Simulation summary

SrPbSn₂O₆ (I4̄2m), -1.5% isotropic strain within the (100) plane by DFT (PBEsol) → strong optical absorption onset E_onset at 10 μm⁻¹ 3.511 eV, power reflection coefficient at 589 nm 18.18 %, refractive index at 589 nm 2.486, Im(ñ) at 589 nm 0.001, refractive index at 193 nm 2.071, Im(ñ) at 193 nm 1.399
Sr₂ZrSnO₆ (P4/mmm) by DD-PBE0 → strong optical absorption onset E_onset at 10 μm⁻¹ 6.464 eV, power reflection coefficient at 589 nm 9.642 %, refractive index at 589 nm 1.901, Im(ñ) at 589 nm 0.000, refractive index at 193 nm 2.388, Im(ñ) at 193 nm 0.145